Calculated properties

r2SCAN gives Sc2HfTe4 (Cmmm) (+2% biaxial strain in the (001) plane, other dimensions held) an average distance from each atom to its closest neighbor of 2.938 angstrom, a shortest Te nearest-neighbour distance of 2.926 angstrom and a maximum first-shell bond length around tellurium of 2.970 angstrom.
r2SCAN predicts that rhombohedral AsF6Tl (R-3) (+3% biaxial strain in the (11-20) plane, other dimensions held) has an average distance from each atom to its closest neighbor of 1.898 angstrom, a shortest As nearest-neighbour distance of 1.742 angstrom and a maximum first-shell bond length around arsenic of 1.745 angstrom.
r2SCAN predicts that hexagonal Pt-Zn-Ag compound PtZnAg2 (P-6m2) (on the lattice of PtAuAg2) has an average distance from each atom to its closest neighbor of 2.839 angstrom and a ⟨d⟩ from the Zn site to its 12 NNs of 2.841 angstrom.
r2SCAN gives tetragonal La-Li-Ag compound LaLi4Ag2 (I4/mmm) (on the lattice of LaPd4Ag2) an average distance from each atom to its closest neighbor of 2.694 angstrom and a ⟨d⟩ from the Li site to its 9 NNs of 2.831 angstrom.
r2SCAN predicts that rhombohedral lead cadmium tin sulfide Pb2CdSnS4 (R-3m) (on the lattice of Pb2CdSnSe4) has an average distance from each atom to its closest neighbor of 2.977 angstrom and a ⟨d⟩ from the S site to its 6 NNs of 3.009 angstrom.
HSE06 gives orthorhombic BGa2N5Sc2 (Imm2) (on the lattice of Ga2Al2BN5) an average distance from each atom to its closest neighbor of 1.817 angstrom and a ⟨d⟩ from the Sc site to its 4 NNs of 1.963 angstrom.
PBEsol gives orthorhombic ordered HgSe0.5Te0.5 (Pmc21) (remark: doubtful) an average distance from each atom to its closest neighbor of 2.701 angstrom.
HSE06 gives trigonal ordered Rb0.5Na0.5AgSe (P-3m1) (on the lattice of KNaAg2Se2) an average distance from each atom to its closest neighbor of 2.857 angstrom and a ⟨d⟩ from the Rb site to its 12 NNs of 3.626 angstrom.
PBEsol gives Ca2Mn4PbGe3 (Amm2) (on the lattice of Ba2Mn4PbGe3) an average distance from each atom to its closest neighbor of 2.649 angstrom and a ⟨d⟩ from the Ca site to its 16 NNs of 3.546 angstrom.
r2SCAN gives Al2MgO4 spinel (-4.5% uniaxial strain along [111], other dimensions held) an average distance from each atom to its closest neighbor of 1.883 angstrom, a shortest Mg nearest-neighbour distance of 1.880 angstrom and a maximum first-shell bond length around magnesium of 1.911 angstrom.
HSE06 predicts that tetragonal silver gallium aluminum sulfide AgGa4AlS8 (P-42m) (on the lattice of AgGa4AlSe8) has an average distance from each atom to its closest neighbor of 2.328 angstrom and a ⟨d⟩ from the S site to its 3 NNs of 2.403 angstrom.
r2SCAN predicts that Mg3Cu2In (P4/mmm) (+1.5% biaxial strain in the (001) plane, other dimensions held) has an average distance from each atom to its closest neighbor of 2.792 angstrom and a shortest In nearest-neighbour distance of 3.145 angstrom.